Relaxed structures from a DFT study of these cases:
- the reaction La(Me2amd)* + Cl* + H(Me2amd)(g) → La(Me2amd)2* + HCl(g) (Me2amd = N,N'-dimethylacetamidinate) at a top La atom (originally bonded to 8 Cl) on LaCl3(10-10)
- the reaction La(Me2amd)2* + Cl* → La vacancy + LaCl(Me2amd)2(g) (Me2amd = N,N'-dimethylacetamidinate) at a top La atom (originally bonded to 8 Cl) on LaCl3(10-10)
- the reaction La* + 3 Cl* → La vacancy + LaCl3(g) at a top La atom (originally bonded to 8 Cl) on LaCl3(10-10)
- the reaction La* + 3 Cl* + 2 H(Me2amd)(g) → La vacancy + LaCl(Me2amd)2(g) + 2 HCl(g) (Me2amd = N,N'-dimethylacetamidinate) at a top La atom (originally bonded to 8 Cl) on LaCl3(10-10)
- the etch reaction LaCl3(s) + 2 H(Me2amd)(g) → LaCl(Me2amd)2(g) + 2 HCl(g) (Me2amd = N,N'-dimethylacetamidinate) of bulk LaCl3 (P63/m)
- a top La atom (originally bonded to 8 Cl) carrying 1 Me2amd (the surface has 1 Cl fewer; Me2amd = N,N'-dimethylacetamidinate) on LaCl3(10-10)
- a top La atom (originally bonded to 8 Cl) carrying 2 Me2amd (the surface has 2 Cl fewer; Me2amd = N,N'-dimethylacetamidinate) on LaCl3(10-10)

They can include metastable forms and reference structures, such as a clean host or a free molecule. Learned potentials proposed many of the starting structures, and made any amorphous part.

A slab (C8Cl70H18La24N4), relaxed in r2SCAN+rVV10 with the first 24 atoms held:
124
Lattice="14.9225 0 0 7.4612 13.1115 0 0 0 32.5" pbc="T T F"
Cl 4.605 1.092 6.001
Cl 12.065 1.092 6
Cl 4.604 5.463 6
Cl 12.065 5.463 6
Cl 12.065 9.834 6
Cl 19.526 9.833 6.001
Cl 1.692 1.092 7.381
Cl 9.152 1.092 7.381
Cl 9.153 5.463 7.381
Cl 16.614 5.463 7.381
Cl 9.153 9.833 7.381
Cl 16.614 9.833 7.381
La 3.735 3.277 7.649
La 11.196 3.277 7.649
La 11.196 7.648 7.649
La 18.657 7.647 7.649
La 11.196 12.018 7.649
La 18.657 12.018 7.649
Cl 6.613 3.278 7.957
Cl 14.074 3.277 7.956
Cl 6.613 7.648 7.957
Cl 14.074 7.648 7.956
Cl 14.074 12.018 7.957
Cl 21.535 12.018 7.956
Cl 4.501 1.095 9.485
Cl 11.953 1.09 9.475
Cl 4.499 5.457 9.485
Cl 11.955 5.466 9.484
Cl 11.961 9.84 9.483
Cl 19.419 9.827 9.486
La 7.436 1.093 9.776
La 14.882 1.091 9.77
La 7.435 5.456 9.768
La 14.88 5.46 9.767
La 7.425 9.836 9.766
La 14.893 9.84 9.771
Cl 1.925 3.274 9.975
Cl 9.404 3.274 9.971
Cl 16.853 7.648 9.975
Cl 9.398 7.652 9.971
Cl 9.392 12.023 9.969
Cl 16.863 12.018 9.972
Cl 6.31 3.267 11.392
Cl 13.705 3.265 11.378
Cl 6.297 7.625 11.374
Cl 13.736 7.668 11.371
Cl 13.761 12.032 11.386
Cl 21.183 12.028 11.375
Cl 1.123 1.078 12.483
Cl 8.663 1.088 12.498
Cl 16.049 5.449 12.459
Cl 8.656 5.453 12.475
Cl 16.106 9.849 12.495
Cl 8.604 9.864 12.461
Cl 20.404 9.797 13.765
Cl 5.516 1.1 13.896
Cl 5.526 5.426 13.871
Cl 12.959 5.504 13.888
Cl 12.982 9.879 13.869
Cl 12.939 1.049 13.97
La 7.52 3.274 14.108
La 14.876 3.267 14.067
La 7.523 7.634 14.059
La 14.888 7.647 14.07
La 7.407 12.02 14.104
La 14.954 12.038 14.101
Cl 17.869 7.562 14.269
Cl 2.908 3.251 14.362
Cl 10.402 7.72 14.374
Cl 10.374 12.044 14.361
Cl 10.378 3.33 14.515
Cl 17.822 12.048 14.622
Cl 0.783 1.05 15.931
Cl 8.262 1.081 15.942
Cl 8.271 5.509 15.93
Cl 15.755 5.494 15.888
Cl 15.778 9.794 15.918
Cl 8.241 9.857 15.874
La 18.651 9.677 15.997
La 3.672 1.081 16.187
La 3.696 5.413 16.157
La 11.141 9.872 16.184
Cl 13.302 3.334 16.425
La 11.208 5.54 16.357
Cl 5.744 7.62 16.418
La 11.238 1.317 16.514
Cl 5.724 3.273 16.496
Cl 13.222 7.77 16.492
Cl 13.205 12.02 16.5
Cl 20.52 11.789 16.571
H 8.427 3.204 17.532
Cl 17.785 7.63 17.824
Cl 2.799 3.272 17.854
N 10.428 3.684 17.928
Cl 10.246 7.878 17.919
H 16.255 11.864 17.863
Cl 10.273 12.063 17.879
N 17.936 12.979 18.343
C 9.113 3.209 18.374
H 17.619 10.856 18.392
C 17.101 11.827 18.549
N 12.128 5.039 18.551
N 12.302 1.11 18.709
H 9.143 2.191 18.781
H 13.995 2.288 18.928
C 11.227 4.164 18.922
H 13.731 6.291 18.946
C 11.604 0.034 19.042
H 14.328 0.563 19.05
H 8.673 3.865 19.132
C 13.6 1.345 19.303
C 13.11 5.568 19.471
H 16.693 11.764 19.565
H 20.507 11.738 19.723
H 13.77 4.781 19.853
C 19.564 12.171 20.068
H 12.648 6.075 20.325
H 18.86 11.368 20.268
H 13.544 1.41 20.397
H 10.573 2.773 20.425
C 11.054 3.745 20.353
H 12.023 3.701 20.849
H 10.445 4.478 20.89
H 19.781 12.688 21.004

A slab (C8Cl70H18La24N4), relaxed in r2SCAN+rVV10 with the first 24 atoms held:
124
Lattice="14.9225 0 0 7.4612 13.1115 0 0 0 32.5" pbc="T T F"
Cl 4.605 1.092 6.001
Cl 12.065 1.092 6
Cl 4.604 5.463 6
Cl 12.065 5.463 6
Cl 12.065 9.834 6
Cl 19.526 9.833 6.001
Cl 1.692 1.092 7.381
Cl 9.152 1.092 7.381
Cl 9.153 5.463 7.381
Cl 16.614 5.463 7.381
Cl 9.153 9.833 7.381
Cl 16.614 9.833 7.381
La 3.735 3.277 7.649
La 11.196 3.277 7.649
La 11.196 7.648 7.649
La 18.657 7.647 7.649
La 11.196 12.018 7.649
La 18.657 12.018 7.649
Cl 6.613 3.278 7.957
Cl 14.074 3.277 7.956
Cl 6.613 7.648 7.957
Cl 14.074 7.648 7.956
Cl 14.074 12.018 7.957
Cl 21.535 12.018 7.956
Cl 4.501 1.097 9.485
Cl 11.953 1.094 9.477
Cl 4.501 5.459 9.483
Cl 11.958 5.463 9.481
Cl 11.959 9.836 9.487
Cl 19.416 9.826 9.487
La 7.435 1.104 9.772
La 14.883 1.098 9.77
La 7.435 5.458 9.778
La 14.886 5.454 9.774
La 7.423 9.83 9.764
La 14.891 9.833 9.76
Cl 1.932 3.276 9.971
Cl 9.404 3.281 9.972
Cl 9.399 7.644 9.972
Cl 16.853 7.639 9.97
Cl 9.389 12.025 9.972
Cl 16.857 12.024 9.969
Cl 6.306 3.283 11.401
Cl 13.723 3.271 11.39
Cl 6.299 7.622 11.385
Cl 13.739 7.643 11.374
Cl 13.75 12.037 11.37
Cl 21.179 12.028 11.366
Cl 8.616 9.838 12.447
Cl 16.107 9.833 12.448
Cl 1.135 1.115 12.478
Cl 8.658 1.113 12.489
Cl 8.653 5.446 12.51
Cl 16.07 5.435 12.481
Cl 20.414 9.786 13.83
Cl 12.985 9.856 13.829
Cl 5.52 1.119 13.886
Cl 5.532 5.451 13.92
Cl 12.974 5.459 13.904
Cl 12.945 1.082 13.97
La 14.941 7.634 14.05
La 7.446 12.017 14.038
La 14.949 12.023 14.044
La 7.515 3.285 14.132
La 14.871 3.255 14.13
La 7.495 7.649 14.096
Cl 10.403 12.066 14.331
Cl 2.919 3.29 14.392
Cl 17.864 7.62 14.386
Cl 10.406 7.694 14.35
Cl 17.852 12.025 14.472
Cl 10.377 3.282 14.619
Cl 15.759 9.814 15.834
Cl 8.253 1.037 15.909
Cl 0.816 1.074 15.923
Cl 15.73 5.471 15.929
Cl 8.297 9.856 15.851
Cl 8.304 5.49 15.992
La 11.161 9.886 16.133
La 3.692 1.111 16.178
La 3.693 5.473 16.204
La 18.661 9.872 16.206
La 11.213 5.539 16.294
Cl 20.729 11.856 16.398
La 11.169 1.031 16.504
Cl 5.749 3.279 16.516
Cl 5.747 7.667 16.489
Cl 13.224 7.741 16.451
Cl 13.215 12.018 16.465
Cl 13.185 3.25 16.561
Cl 2.828 3.285 17.881
Cl 17.777 7.65 17.908
Cl 10.27 7.877 17.867
H 15.964 11.616 17.888
N 18.067 11.8 17.942
Cl 10.301 12.064 17.856
H 9.128 0.758 18.312
N 10.174 2.583 18.287
N 11.238 4.612 18.487
H 16.749 10.176 18.525
C 16.8 11.272 18.498
N 12.133 0.232 18.633
H 12.695 6.106 18.638
C 9.284 1.635 18.944
C 18.923 12.264 18.91
C 10.61 3.585 19.045
H 8.285 2.057 19.104
H 13.461 1.728 19.185
C 12.099 5.462 19.297
H 14.088 0.097 19.402
C 13.19 0.718 19.493
H 16.622 11.623 19.518
H 9.668 1.264 19.9
H 12.819 4.878 19.879
H 11.55 6.138 19.959
H 18.578 10.577 20.215
C 19.101 11.531 20.214
H 20.166 11.347 20.373
H 12.898 0.744 20.548
C 10.384 3.566 20.538
H 9.324 3.429 20.754
H 10.915 2.73 21
H 10.712 4.486 21.009
H 18.751 12.123 21.063

A slab (C8Cl70H18La24N4), relaxed in r2SCAN+rVV10 with the first 24 atoms held:
124
Lattice="14.9225 0 0 7.4612 13.1115 0 0 0 32.5" pbc="T T F"
Cl 4.605 1.092 6.001
Cl 12.065 1.092 6
Cl 4.604 5.463 6
Cl 12.065 5.463 6
Cl 12.065 9.834 6
Cl 19.526 9.833 6.001
Cl 1.692 1.092 7.381
Cl 9.152 1.092 7.381
Cl 9.153 5.463 7.381
Cl 16.614 5.463 7.381
Cl 9.153 9.833 7.381
Cl 16.614 9.833 7.381
La 3.735 3.277 7.649
La 11.196 3.277 7.649
La 11.196 7.648 7.649
La 18.657 7.647 7.649
La 11.196 12.018 7.649
La 18.657 12.018 7.649
Cl 6.613 3.278 7.957
Cl 14.074 3.277 7.956
Cl 6.613 7.648 7.957
Cl 14.074 7.648 7.956
Cl 14.074 12.018 7.957
Cl 21.535 12.018 7.956
Cl 4.502 1.093 9.484
Cl 11.951 1.092 9.472
Cl 4.498 5.457 9.484
Cl 11.957 5.467 9.486
Cl 11.961 9.839 9.482
Cl 19.418 9.828 9.487
La 7.437 1.095 9.775
La 14.881 1.088 9.777
La 7.434 5.456 9.767
La 14.882 5.455 9.765
La 7.421 9.841 9.771
La 14.897 9.842 9.764
Cl 1.927 3.268 9.976
Cl 9.404 3.279 9.97
Cl 16.855 7.646 9.972
Cl 9.394 7.653 9.976
Cl 9.39 12.022 9.974
Cl 16.864 12.019 9.969
Cl 6.305 3.271 11.389
Cl 13.709 3.256 11.377
Cl 6.288 7.621 11.373
Cl 13.745 7.674 11.363
Cl 13.763 12.027 11.381
Cl 21.171 12.038 11.383
Cl 1.113 1.072 12.499
Cl 8.663 1.093 12.484
Cl 8.65 5.446 12.487
Cl 16.06 5.44 12.452
Cl 8.577 9.87 12.47
Cl 16.125 9.856 12.488
Cl 12.965 5.499 13.822
Cl 20.387 9.796 13.772
Cl 5.487 1.093 13.874
Cl 5.52 5.427 13.876
Cl 12.981 9.869 13.863
Cl 12.936 1.078 14.048
La 14.916 7.643 14.042
La 7.499 3.266 14.111
La 14.868 3.253 14.082
La 7.497 7.636 14.055
La 7.366 12.033 14.136
La 14.957 12.036 14.087
Cl 17.877 7.568 14.279
Cl 10.396 7.726 14.321
Cl 2.904 3.253 14.366
Cl 10.356 12.04 14.368
Cl 10.37 3.32 14.57
Cl 17.812 12.077 14.716
Cl 8.198 1.077 15.865
Cl 15.757 5.501 15.871
Cl 8.258 9.828 15.873
Cl 15.76 9.773 15.908
Cl 0.785 1.065 15.959
Cl 8.276 5.496 15.953
La 18.651 9.695 16.027
La 3.67 1.082 16.178
La 3.69 5.415 16.164
La 11.188 5.579 16.202
La 11.142 9.881 16.166
Cl 5.744 7.616 16.428
Cl 5.719 3.277 16.499
Cl 13.295 3.425 16.464
Cl 13.212 7.721 16.458
Cl 13.199 12.012 16.493
Cl 20.567 11.75 16.582
La 11.113 1.408 16.778
Cl 17.78 7.616 17.833
Cl 2.799 3.269 17.863
Cl 10.273 7.817 17.883
H 16.705 11.41 17.888
Cl 10.279 12.044 17.878
N 10.889 4.239 18.158
N 9.398 2.526 18.301
H 12.57 5.522 18.359
H 8.119 0.895 18.492
N 18.142 12.787 18.472
H 18.178 10.65 18.576
C 17.489 11.522 18.641
C 9.889 3.61 18.831
N 12.373 1.109 18.852
H 14.057 2.325 18.913
H 7.373 2.428 18.927
C 8.302 1.85 18.978
C 11.894 4.908 18.979
H 14.408 0.635 19.249
C 19.253 13.068 19.162
C 13.673 1.433 19.406
H 12.554 4.185 19.469
H 16.999 11.4 19.616
H 20.541 11.442 19.639
H 11.478 5.592 19.722
H 8.535 1.649 20.028
C 9.401 4.169 20.14
H 9.52 5.25 20.169
C 19.844 12.11 20.155
H 8.352 3.929 20.293
H 13.623 1.641 20.483
H 19.079 11.497 20.63
H 20.406 12.636 20.923
H 9.964 3.741 20.975

A molecule (C8ClH18LaN4), relaxed in r2SCAN+rVV10:
32
C8ClH18LaN4
La 1.561 0.201 -0.214
Cl 4.165 0.617 -0.592
N 0.069 0.458 -2.167
C -0.603 1.426 -3.003
C -0.149 -0.848 -2.311
C -1.074 -1.42 -3.35
N 0.507 -1.646 -1.466
C 0.325 -3.076 -1.539
H -0.345 1.325 -4.064
H -1.696 1.381 -2.919
H -0.3 2.427 -2.696
H -1.88 -1.976 -2.868
H -0.534 -2.132 -3.977
H -1.51 -0.656 -3.985
H 0.922 -3.552 -0.76
H -0.716 -3.385 -1.383
H 0.652 -3.499 -2.498
N 0.369 1.755 1.295
C -0.214 3.073 1.39
C 0.252 0.875 2.288
C -0.464 1.176 3.577
N 0.813 -0.318 2.081
C 0.731 -1.339 3.098
H -1.303 3.054 1.519
H 0.21 3.669 2.209
H -0.012 3.616 0.466
H 0.225 1.068 4.417
H -1.267 0.455 3.737
H -0.883 2.177 3.597
H 1.239 -2.237 2.744
H 1.214 -1.045 4.038
H -0.302 -1.625 3.336
